DFT results

At the r²SCAN+rVV10 level, CaPbSb2I4 (space group P3m1) shows an electron density-of-states effective mass of 0.30 m₀, an electron effective mass in the lightest direction of 0.12 m₀, an electron effective mass in the heaviest direction of 7.39 m₀, a vertical energy gap from the conduction band edge to the next band up of 0.76 eV, a valence-band DOS effective mass of 1.33 m₀ and a lowest hole effective mass in any crystal direction of 1.22 m₀.

According to r2SCAN meta-GGA, PbSi5O12 (space group C2/m) has an electron density-of-states effective mass of 0.51 m₀, an electron effective mass in the lightest direction of 0.38 m₀, an electron effective mass in the heaviest direction of 0.80 m₀, a vertical energy gap from the conduction band edge to the next band up of 2.32 eV, a valence-band DOS effective mass of 1.48 m₀ and a lowest hole effective mass in any crystal direction of 1.18 m₀.

According to r²SCAN+rVV10, thallium(I) orthovanadate (Tl3VO4) (space group P-3) has an electron density-of-states effective mass of 3.88 m₀, an electron effective mass in the lightest direction of 1.13 m₀, an electron effective mass in the heaviest direction of 1.64 m₀, a vertical energy gap from the conduction band edge to the next band up of 0.19 eV, a valence-band DOS effective mass of 1.59 m₀ and a lowest hole effective mass in any crystal direction of 0.82 m₀.

According to r2SCAN meta-GGA, BiNbO4 (space group P2/c) has an electron density-of-states effective mass of 2.70 m₀, an electron effective mass in the lightest direction of 0.62 m₀, an electron effective mass in the heaviest direction of 4.05 m₀, a vertical energy gap from the conduction band edge to the next band up of 0.72 eV, a valence-band DOS effective mass of 1.20 m₀ and a lowest hole effective mass in any crystal direction of 0.45 m₀.

According to r²SCAN+D4, NbSeBr (space group C2/m) has an electron density-of-states effective mass of 3.15 m₀, a minimum energy separation to the next conduction band for states near the CBM of 0.40 eV, an electron effective mass in the lightest direction of 0.52 m₀, an electron effective mass in the heaviest direction of 13.42 m₀, a vertical energy gap from the conduction band edge to the next band up of 0.67 eV and a valence-band DOS effective mass of 3.16 m₀.

According to r2SCAN meta-GGA, Tl2HgGeS4 (space group I-42m) has an electron density-of-states effective mass of 0.60 m₀, an electron effective mass in the lightest direction of 0.31 m₀, an electron effective mass in the heaviest direction of 0.85 m₀, a vertical energy gap from the conduction band edge to the next band up of 1.35 eV, a valence-band DOS effective mass of 1.29 m₀ and a lowest hole effective mass in any crystal direction of 0.70 m₀.

At the r²SCAN+U level, In5Cr3O12 (space group I213) shows an electron density-of-states effective mass of 0.21 m₀, a minimum energy separation to the next conduction band for states near the CBM of 1.14 eV, an electron effective mass in the lightest direction of 0.33 m₀, an electron effective mass in the heaviest direction of 0.33 m₀, a vertical energy gap from the conduction band edge to the next band up of 1.26 eV and a valence-band DOS effective mass of 15.23 m₀.

At the r2SCAN meta-GGA level, BiAsO4 (space group I41/a) shows an electron density-of-states effective mass of 1.59 m₀, an electron effective mass in the lightest direction of 0.56 m₀, an electron effective mass in the heaviest direction of 0.70 m₀, a vertical energy gap from the conduction band edge to the next band up of 1.48 eV, a valence-band DOS effective mass of 3.01 m₀ and a lowest hole effective mass in any crystal direction of 1.18 m₀.

At the r²SCAN+rVV10 level, chalcostibite copper antimony disulphide shows an electron density-of-states effective mass of 2.13 m₀, an electron effective mass in the lightest direction of 0.49 m₀, an electron effective mass in the heaviest direction of 0.90 m₀, a vertical energy gap from the conduction band edge to the next band up of 0.00 eV, a valence-band DOS effective mass of 3.10 m₀ and a lowest hole effective mass in any crystal direction of 2.02 m₀.

According to r2SCAN meta-GGA, SnGeI4 (space group Pmm2) has an electron density-of-states effective mass of 0.98 m₀, an electron effective mass in the lightest direction of 0.08 m₀, an electron effective mass in the heaviest direction of 49.24 m₀, a vertical energy gap from the conduction band edge to the next band up of 0.77 eV, a valence-band DOS effective mass of 0.90 m₀ and a lowest hole effective mass in any crystal direction of 0.39 m₀.

According to r²SCAN+rVV10, ZnIn2ZrS5 (space group P3m1) has an electron density-of-states effective mass of 3.47 m₀, an electron effective mass in the lightest direction of 0.66 m₀, a vertical energy gap from the conduction band edge to the next band up of 1.71 eV, a valence-band DOS effective mass of 1.75 m₀, a lowest hole effective mass in any crystal direction of 0.48 m₀ and a VB1–VB2 splitting at the VBM of 0.00 eV.

According to r²SCAN+rVV10, sodium bismuth disulfide (NaBiS2) (space group Fd-3m) has an electron density-of-states effective mass of 1.75 m₀, an electron effective mass in the lightest direction of 0.36 m₀, an electron effective mass in the heaviest direction of 0.36 m₀, a vertical energy gap from the conduction band edge to the next band up of 0.82 eV, a valence-band DOS effective mass of 10.85 m₀ and a lowest hole effective mass in any crystal direction of 1.84 m₀.

According to r²SCAN+rVV10, InSb2Se4Br (space group P3m1) has an electron density-of-states effective mass of 0.21 m₀, an electron effective mass in the lightest direction of 0.14 m₀, an electron effective mass in the heaviest direction of 0.65 m₀, a vertical energy gap from the conduction band edge to the next band up of 0.89 eV, a valence-band DOS effective mass of 1.61 m₀ and a lowest hole effective mass in any crystal direction of 0.45 m₀.

At the r²SCAN+rVV10 level, NaAgSe (space group P4/nmm) shows an electron density-of-states effective mass of 0.12 m₀, an electron effective mass in the lightest direction of 0.11 m₀, an electron effective mass in the heaviest direction of 0.18 m₀, a vertical energy gap from the conduction band edge to the next band up of 3.14 eV, a valence-band DOS effective mass of 1.89 m₀ and a lowest hole effective mass in any crystal direction of 0.50 m₀.

According to r²SCAN+D4, molybdenite (moly disulfide) (space group P63/mmc) has an electron density-of-states effective mass of 3.44 m₀, a minimum energy separation to the next conduction band for states near the CBM of 0.00 eV, an electron effective mass in the lightest direction of 0.58 m₀, an electron effective mass in the heaviest direction of 1.19 m₀, a vertical energy gap from the conduction band edge to the next band up of 0.70 eV and a valence-band DOS effective mass of 0.77 m₀. In the lab, MoS2 (P63/mmc) shows an electron mass of 0.85 m_e (approximate, electron-doped surface layer, density of order 1e13 cm-2, ARPES).

According to r2SCAN meta-GGA, Ca2CdP2 (space group Cmc21) has an electron density-of-states effective mass of 0.76 m₀, an electron effective mass in the lightest direction of 0.20 m₀, an electron effective mass in the heaviest direction of 1.37 m₀, a vertical energy gap from the conduction band edge to the next band up of 1.03 eV, a valence-band DOS effective mass of 0.63 m₀ and a lowest hole effective mass in any crystal direction of 0.24 m₀.